First-principles data

[DFT-LDA] Nb5C2 in C2/c, dilute F solute: heat of solution of fluorine on the carbon sublattice = -2.49 eV, solution energy of F on the C site at saturation = 1.69 eV, F_C defect relaxation volume ΔV_rel = 0.9 Å^3
[r2SCAN+U+rVV10] triclinic Ca4MgFe8O17(01-1) slab in P1, triclinic (remark: may be polar): surface formation energy = 1.3 J m-2
[HSE06 hybrid DFT] tetragonal Zn2SnGeN4 in I-4, tetragonal: magnetic moment = 0.0 μB per atom
[r2SCAN+rVV10] Ag8MnSb7S8 in P1 (remark: the magnetic order is undecided): maximum local moment m_max = 4.08 Bohr magnetons, saturation magnetic polarisation J_s = 0.08 T, ferromagnetic stabilization energy relative to the lowest competing magnetic order = 1 meV per magnetic atom
[r2SCAN meta-GGA] La2IrGe2 in C2/m: formation energy per atom = -0.9 eV atom⁻¹
[r2SCAN meta-GGA] hexagonal Y3In in P63/mmc, hexagonal: magnetic moment = 0.5 μB per atom
[r2SCAN meta-GGA] orthorhombic U2Mo in Fmmm, orthorhombic: formation energy per atom = 0.1 eV atom⁻¹
[r2SCAN+rVV10] rhombohedral ZnBe3Te4 in R3m, rhombohedral: formation energy per atom = -0.5 eV atom⁻¹
[r2SCAN+rVV10] monoclinic Ca2V3O8 in C2/m, monoclinic: atomic volume = 12 Å^3/atom
[r2SCAN meta-GGA] hexagonal LiMg5Ga3 in P63/mcm, hexagonal, H in an interstitial position (H_i): H binding energy (one added atom) = -0.10 eV, relaxation volume of one H interstitial = 16.2 Å^3, change in total cell magnetisation on addition of one hydrogen atom = 0.00 Bohr magnetons
[r2SCAN meta-GGA] rhombohedral Cr3N2 in R-3c, rhombohedral (remark: the magnetic order is undecided): magnetic moment = 0.4 μB per atom
[RPBE] hexagonal RbMo3Te3(12-30) slab in P63/m, hexagonal (remark: perhaps lowered by a distortion): surface formation energy = 0.1 J m-2
[HSE06 hybrid DFT] tetragonal BaGa2Te4 in I422, tetragonal: magnetic moment = 0.0 μB per atom
[r2SCAN meta-GGA] monoclinic Gd4Si3S12(012) slab in P21/c, monoclinic: surface formation energy = 0.5 J m-2
[r2SCAN meta-GGA] tetragonal PdBe3 in I4/mmm, tetragonal: magnetic moment = 0.0 μB per atom
[r2SCAN meta-GGA] tetragonal CeIrSi3 in I4mm, tetragonal: atomic volume = 18 Å^3/atom